First-principles data

Li₂CdSnTe₄ (I4̄), wavelength: 10600
functional: crystal optics for second-harmonic generation (r2SCAN+rVV10's bands, shifted to HSE06's gap)
birefringence at 10600 nm: 0.112
shortest phase-matching SHG output wavelength: 856 nm